We ran LAK on r²SCAN geometries on an O atom (bonded to 2 In and 1 Ga at 1.84 to 2.16 Å) in amorphous InGaZnO4 (cooled at 3 K/ps) (defect-free, quenched sample 2) (remark: such values missed their lab check; a learned potential made the glass) and found that its oxygen-17 quadrupolar coupling C_Q is 4.46 MHz.